{"formula": "Ti(NH2)CpCl adsorbed on N/Ti-terminated TiN(100)", "xc": "rev-vdW-DF2", "shortest interfacial Ti–N bond, adsorbate Ti to surface N [Å]": 2.03, "shortest Ti_ads–Ti_surf distance [Å]": 2.93, "shortest interfacial Cl–Ti bond, adsorbate Cl to surface Ti [Å]": 2.53, "shortest interfacial N–Ti bond, adsorbate N to surface Ti [Å]": 2.13, "longest Ti–C bond in the adsorbed species [Å]": 2.41, "d_max(C-C) within the adsorbate [Å]": 1.44}